{"formula": "bis(1-dimethylamino-2-propoxo)nickel adsorbed on bare Cu(111)", "case": "coverage 0.67 per nm², intact", "xc": "r²SCAN+rVV10", "remark": "partly dissociated, with a bond stretched by over 18%", "shortest bond from adsorbate Ni to surface Cu [Å]": 2.41, "shortest bond from adsorbate N to surface Cu [Å]": 2.27, "shortest bond from adsorbate O to surface Cu [Å]": 1.97, "largest adsorption-induced change in Ni-N bond length [Å]": 1.887, "largest adsorption-induced change in Ni-O bond length [Å]": 0.062, "largest adsorption-induced change in C-O bond length [Å]": 0.026}